First-principles data

Formula & Symmetry & Case & Theory & Remark & Result \\
\hline
otherwise clean Ge(001)-2×1 & - & reaction Cl* + H* → HCl(g) (recombinative desorption) at neighbouring atoms of two dimers in one row (Ge-Cl and Sn-H), 2.56 nm² cell & r2SCAN+rVV10 & this method missed its lab check on barriers & activation barrier 1.11 eV; reverse barrier height with respect to the products in their adsorbed state 0.09 eV; energetic span δE, max(E$_j$ − E$_i$) with state j after state i, desorption included 1.37 eV \\
the reaction Ir(acac)3* → Ir(CH3C(O)CC(CH3)O)(acac)2* + H* on Ir(111) precovered with 23.6 B per nm² & - & 1.61 nm² cell, acac: acetylacetonate & rev-vdW-DF2 & the search may have missed a lower arrangement of the layer & stretched C-H bond length in the TS geometry (bond breaking) 1.56 Å; rigid-slab imaginary frequency at the first-order saddle point, given as a positive number 1173 cm⁻¹; Q$_{ads}$^TS (Bader, net) -0.28 e; ΔE$_{ZPE}$‡ for the forward reaction -0.13 eV \\
bismuth-doped tetragonal HfO$_2$ (space group P42/nmc) with Bi on 12.5% of its cation sites and compensating vacancies on 3.12% of its O sites & - & zero pressure, one Hf$_{28}$Bi$_4$O$_{62}$ SQS & r2SCAN+rVV10 & the tetragonal cell is distorted, and is tetragonal only on average & mass density 10.436 g/cc; effective frequency of the polar phonons 235 cm⁻¹ \\
ZnGaInO$_4$ & No. 10 & interstitial O adjacent to a Hf atom occupying an In lattice site, cation-ordered phase, lowest-total-energy configuration at each defect charge & HSE06 & not checked against measurements & relaxation volume of the defect with charge -1, electron chemical potential at the VBM 3.1 Å3; relaxation volume at charge -1, Fermi level at the bottom of the conduction band -0.6 Å3; dE_f/dε_∥ ((001) biaxial strain, tension positive, charge state -1, E$_F$ = E$_{VBM}$) -174 meV/%; ∂E$_{form}$/∂ε for [100] uniaxial loading with free lateral relaxation, tensile strain positive, charge -1, Fermi energy at the VBM -16 meV/% \\
1.5×10²¹ cm⁻³ Sb-doped Si$_3$Ge (P-4m2 host, Si-site dopant fraction 4.17%) & - & ordered alloy, periodic array of neutral dopants, site beside 2 Si and 2 Ge, at the undoped r2SCAN lattice, site symmetry mm2, no spin-orbit coupling & TASK on r2SCAN geometries & not checked against measurements; another form is close in energy, and other methods may prefer it & E$_F$ − E$_C$ (rigid-band approximation, undoped host at the same electron concentration) 0.611 eV; DOS at the Fermi level in the rigid-band approximation (undoped host, same electron density) 6.1e+21 per eV per cm³ \\
InCu$_4$Sc & No. 216 & r2SCAN-optimized geometry & r²SCAN & - & ballistic-limit conductance per cross-sectional area, current crossing the (001) plane 0.0623 ×10¹⁵ S/m²; ballistic-limit conductance per cross-sectional area, current crossing the (110) plane 0.0653 ×10¹⁵ S/m²; ballistic-limit conductance per cross-sectional area, current crossing the (111) plane 0.0656 ×10¹⁵ S/m² \\
unsaturated Ga bond with As_2O back-bonds near the interface of Al$_2$O$_3$ on cation-terminated In$_{0.5}$Ga$_{0.5}$As(001) & - & 0.5 Å into the In0.5Ga0.5As from interface 1, the upper cation-terminated (001) face of In0.5Ga0.5As against Al2O3, total charge +1, reaction: Ga-H + H on an anion → bare Ga + H2 & HSE06 & one path at one site in one model; not checked against measurements & initial state (IS) energy with the zero set at the noninteracting neutral dangling bond, gas-phase H$_2$ and In$_{0.5}$Ga$_{0.5}$As valence-band-edge hole -1.42 eV; transition state energy (E$_{TS}$) with respect to the isolated neutral DB, gaseous H$_2$ and a hole at the In$_{0.5}$Ga$_{0.5}$As valence band edge -0.64 eV; final-state energy E$_{FS}$ measured from the separated neutral dangling bond, gas-phase H$_2$ and hole at the top of the In$_{0.5}$Ga$_{0.5}$As valence band -0.82 eV \\
gas-phase dissociative ionization e⁻ + 1,3-C4H6 → CH2CHCCH2 + H⁺ + 2 e⁻ & - & parent molecule: 1,3-butadiene & B2GP-PLYP-D3(BJ)//ωB97X-D3(BJ) & this method's mean absolute error is over its lab check's limit & 0 K thermochemical threshold energy 17.80 eV \\